## Cs₃AlO₃ [P2₁/c]
r2SCAN0 results
magnetic moment: 0.00 Bohr magnetons per atom

## Pt2Bi3Sb [Pm]
r2SCAN+rVV10 results
magnetic moment: 0.00 Bohr magnetons per atom